With r2SCAN with HSE06 band edges, we obtain for a zinc antisite on the antimony site in schafarzikite-type ZnSb2O4 a number of unpaired electrons in the +1 charge state of 0.00, a number of unpaired electrons in the 0 charge state of 1 and a number of unpaired electrons in the -1 charge state of 0.00. Calculations on a (010)-oriented surface of ZnBeTe2 (Pmn21) (terminated by ZnTe over BeTe, from the bulk band edges) with r2SCAN+rVV10 yield an electron affinity (EA) of 3.06 eV. With r2SCAN+rVV10, we obtain for Ca2Co (C2/m) an E_exfol of 57.7 meV Å⁻², an exfoliation energy of 230 meV/atom, a monolayer density of states at the Fermi level of 0.45 per eV per atom, a Φ_monolayer of 2.99 eV and an overall nucleus-to-nucleus thickness of the 2D sheet of 4.78 Å. Calculations on a (001)-oriented surface of Ta2C (Pnma) (terminated by a half-occupied layer of Ta over C, C and 4 Ta) with r²SCAN yield a work function of 3.92 eV. Calculations on a (110)-oriented surface of MnSn4Te5 (I4) (terminated by Te over Sn, from the bulk band edges) with HSE yield an electron affinity (EA) of 3.84 eV. Calculations on a randomly substituted solid solution of CuAl0.625Ga0.375S2 (I-42d) with r²SCAN yield a volume of 18.4 A^3/atom. Calculations on Nd2BiO2 (I4/mmm) with r²SCAN yield a volume of 22.5 A^3/atom. With RPA+ on r2SCAN's orbitals, we obtain for diffusion of interstitial gallium in diamond-cubic Ge (q=+1) a 3D migration barrier of 1.13 eV. With r2SCAN+U, we obtain for a randomly substituted solid solution of V0.1Ti0.9O2 (Pnma) a volume of 11.4 A^3/atom. Calculations on a (101)-oriented surface of Cu2GaAlTe4 (I-4) (terminated by Cu over Te, Cu, Te and Al, from the bulk band edges) with HSE yield an electron affinity (EA) of 3.66 eV. Calculations on diffusion of interstitial carbon in zincblende InP (q=0, unpaired electrons: 2) with RPA+ on HSE06's orbitals (remark: If the spin changes on the way, to 0 unpaired electrons, the barrier in r2SCAN could be as low as 1.05 eV; If the spin changes on the way, to 0 unpaired electrons, the barrier in HSE06 could be as low as 1.12 eV) yield a 3D migration barrier of 1.31 eV. Calculations on the (10-11) surface of SrCd2Sb2 (P-3m1) (ending in Cd over Sb, from the bulk band edges) with r2SCAN+rVV10 yield an electron affinity (EA) of 3.51 eV.